Q: What does r2SCAN meta-GGA give for the (215) surface of Ti3W5Ru2 (P4/mmm)?
A: The work function is 4.0 eV.

Q: What does r2SCAN+rVV10 give for a (111) slab of lithium tetraiodoindate (P21/c)?
A: The surface energy is 0.2 J/m2.